* La₈Sb₃PTe₄ (#166): r2SCAN+rVV10 orbital-resolved DOS at E_F for La 5d (eV⁻¹ per La atom) 0.67, orbital-resolved DOS at E_F for La 4f (eV⁻¹ per La atom) 0.11, orbital-resolved DOS at E_F for Sb 5s (eV⁻¹ per Sb atom) 0.002, orbital-resolved DOS at E_F for Sb 5p (eV⁻¹ per Sb atom) 0.079, orbital-resolved DOS at E_F for P 3p (eV⁻¹ per P atom) 0.046, orbital-resolved DOS at E_F for Te 5s (eV⁻¹ per Te atom) 0.003
* Y₃Cu₆Sn₅ (#71): r²SCAN ε″ (interband, 0.5 eV) 33, ε″ (interband, 0.75 eV) 31, ε″ (interband, 1 eV) 39, ε″ (interband, 1.25 eV) 36, ε″ (interband, 1.5 eV) 26, ε″ (interband, 2 eV) 21
* RbTiPo₂ (#15): r2SCAN+rVV10 electron density-of-states effective mass 5.2 m_e, conduction-band effective DOS at 300 K 3e+20 cm^-3, gap to the next-higher conduction band in the same spin channel 0.25 eV, hole effective mass m_h* 6.9 m_e, hole DOS effective mass 13 m_e, valence band effective density of states N_v at 300 K 1.1e+21 cm^-3
* PdPtAgZn (#99): r²SCAN E_f -0.36 eV atom⁻¹
* MnU2N3 (Immm): r²SCAN average Bader volume per Mn atom 10.8 Å³, average Bader volume per U atom 16.9 Å³, average Bader volume per N atom 11.0 Å³
* NiPdPtAl (#47): r²SCAN single-crystal elastic constant C11 256 GPa, single-crystal elastic constant C12 183 GPa, single-crystal elastic constant C13 171 GPa, single-crystal elastic constant C22 300 GPa, single-crystal elastic constant C23 146 GPa, single-crystal elastic constant C33 299 GPa
* ScZrCo₄ (#216): r²SCAN average spin moment per Co atom including induced moments 0.94 μB
* Ca₄Ag₅Au₂ (#10): r²SCAN shortest Au–Au distance 2.74 Å, nearest-neighbour bond length d(Ag–Au) 2.77 Å, shortest Ag–Ag distance 2.83 Å, nearest-neighbour bond length d(Ca–Au) 2.96 Å, nearest-neighbour bond length d(Ca–Ag) 3.05 Å